When beryllia (BeO) (space group #87) is calculated with DFT-PBEsol, the unit-cell parameter a is 6.806 Å, the unit-cell edge length c is 2.768 Å, the density is 2.591 g/cm3 and the average nearest-neighbour interatomic distance is 1.588 Å. Measurements on BeO (wurtzite, P63mc) find a density of 3.01 g/cm³ (X-ray density).
We ran DFT-HSE06 on Zn6Ta2Sc (space group #191) and found that its N(E) within ~0.2 eV of E_F is 0.422 states/eV per atom.
When PdHfBa2O6 (space group #225) is calculated with DFT-PBEsol (remark: doubtful), the ⟨ε_∞⟩ is 6.981 and the static refractive index n(0) averaged over directions is 2.642.
When Au2SiTe3 (space group #36) is calculated with SCAN+rVV10, the average volume per atom is 30.0 Å³/atom.